| Compound | Space group | Functional | Result |
|---|---|---|---|
| LaMgAl₁₁O₁₉ | P6₃mc, #186 | HSE06 | calculated least direct gap 6.87 eV; calculated band gap with spin-orbit coupling 6.82 eV |
| Ca3Mg7Au4 | C2/m | r2SCAN | unscreened plasma energy of free electrons 4.31 eV; least unscreened plasma energy over polarisations 3.48 eV; lowest plasmon 9.67 eV; plasmonic quality −ε1/ε2 at 633 nm 1.5; sunlight absorbed by an opaque piece 22 %; daylight through a 10 nm film 36 % |
| cubic Na₃SbS₄ | - | r2SCAN | electrons per atom (filled shells, Sb 5s) 1.3; band centre from the valence band top (filled shells, Sb 5s) -10.38 eV; electrons per atom (filled shells, Sb 5p) 2.5; electrons per atom (filled shells, S 3p) 4.9; band centre from the valence band top (filled shells, S 3p) -1.63 eV |
| BaCa2Zn | I4/mmm | r2SCAN | states at the Fermi level 0.85 per eV per atom |
| LiGaHfBr₆ | P3̄1c, #163 | r²SCAN+rVV10 | distance to the next valence band 0.63 eV |
| Rb2Fe2Br7 | P1 | r²SCAN+U+rVV10 | mean Bader charge (Rb) 0.86 e; mean Bader charge (Fe) 1.30 e; mean Bader charge (Br) -0.62 e |
| Tl₉GdSe₆ | I4/m, #87 | r²SCAN+rVV10 | electrons per atom (filled shells, Se 4p) 4.5; band centre from the valence band top (filled shells, Se 4p) -2.22 eV |
| SrCdGeS4 | Ama2 | r²SCAN+rVV10 | bulk modulus 42 GPa |
| Ca2Cu | C2/m | r2SCAN | electrons per atom (filled shells, Cu 3d) 9.9; band centre from the Fermi level (filled shells, Cu 3d) -3.03 eV |
| Gd₇O₁₂ | R3̄, #148 | r2SCAN | elastic constant (C15) -22.7 GPa |
| ReGa5 | Cmce | r2SCAN | states at Fermi level with spin-orbit coupling 0.21 per eV per atom |
| CuTeF₆ | Cc, #9 | r²SCAN+U | volume 14.3 Å³ per atom |
| C12H17ClO3 | P-1 | r²SCAN+rVV10 | hole mass (along [101]) 20 m_e; hole mass (at 22° from [10−1]) 28 m_e |
| Ir₆Zn₅Sn | Immm, #71 | r2SCAN | mean interband ε2 from 800 to 2500 nm 14 |
| HfCo₂Ir | P4/mmm, #123 | r2SCAN | absorption of a small sphere in water (400 to 700 nm) 8.4 μm²/μm³; absorption of a small sphere in water (700 to 1350 nm) 3.5 μm²/μm³ |
| HfTi₂Ni₂Pd₂As₄ | Pm, #6 | r2SCAN | electrons per atom (filled shells, Pd 4d) 9.2; band centre from the Fermi level (filled shells, Pd 4d) -3.80 eV; electrons per atom (filled shells, As 4s) 1.6; band centre from the Fermi level (filled shells, As 4s) -12.16 eV; electrons per atom (filled shells, As 4p) 3.8; band centre from the Fermi level (filled shells, As 4p) -4.34 eV |
| C₁₀H₈HgI₂N₂S₂ | C2/c, #15 | r²SCAN+rVV10 | energy of formation -0.01 eV per atom |
| C₁₉H₁₂O₂S | P1̄, #2 | r²SCAN+rVV10 | electrons per atom (filled shells, S 3p) 3.8; band centre from the valence band top (filled shells, S 3p) -3.89 eV |
| PbO₂ | Pnma, #62 | r2SCAN | electrons per atom (filled shells, Pb 6s) 1.0; band centre from the Fermi level (filled shells, Pb 6s) -6.79 eV; electrons per atom (filled shells, Pb 6p) 0.9; band centre from the Fermi level (filled shells, Pb 6p) -3.10 eV; electrons per atom (filled shells, O 2p) 4.8; band centre from the Fermi level (filled shells, O 2p) -1.84 eV |
| Li₃VSiO₄(CO₃) | P2₁/m, #11 | r²SCAN+U shifted to the HSE06 gap | refractive index at long wavelengths 1.68; electronic permittivity 2.83; refractive index at 589 nm 1.70; birefringence at long wavelengths 0.068; birefringence at 589 nm 0.074; Abbe number 47 |
| La₂PdGa₂ | C2/m, #12 | r2SCAN | mean Bader charge (La) 1.41 e; mean Bader charge (Pd) -1.14 e; mean Bader charge (Ga) -0.84 e |
| Ta₅Co₄P₄ | I4/m, #87 | r2SCAN | elastic constant (C11) 418 GPa; elastic constant (C12) 147 GPa; elastic constant (C13) 175 GPa; elastic constant (C33) 404 GPa; elastic constant (C44) 144 GPa; elastic constant (C66) 124 GPa |
| Ca2Pt7ZnP3 | I-4m2 | r2SCAN | absorption of a small sphere in water (400 to 700 nm) 17 μm²/μm³; absorption of a small sphere in water (700 to 1350 nm) 3.2 μm²/μm³ |
| CaZr4N5 | Immm | r2SCAN | daylight through a 10 nm film 81 %; width of hyperbolic range 0.00 eV; mean interband ε2 from 800 to 2500 nm 17 |